| crystal | space group | case | functional | remark | result |
|---|---|---|---|---|---|
| Ag2BeSnS4 | I-42m | - | r2SCAN+rVV10 | - | incompressibility 70 GPa |
| 1H-CaAlSi | - | (0001) surface plane | r²SCAN | on the Ca side of (0001), next to Ca | H₂ dissociation barrier starting from the gas-phase molecule at the r2SCAN level 0.185 eV; H₂ dissociated-state energy with the fragments next to each other (r2SCAN meta-GGA) -1.40 eV; transition-state energy E_TS for dissociative adsorption of H₂ (r²SCAN) 0.18 eV |